DFT results

[HSE] Si, substitutional gold next to substitutional tin, charge 0, spin 1/2, about Cs symmetry, nucleus: Si with 4 Si at 2.36 to 2.37 Å, 3.82 Å from the atom with the most spin, mean of 2 alike (remark: the isotropic part lacks core polarization): ²⁹Si A-tensor principal component of least magnitude = -9.58 MHz, middle principal silicon-29 HFC value by magnitude = -9.91 MHz, largest-magnitude principal component of A(²⁹Si) = -17.6 MHz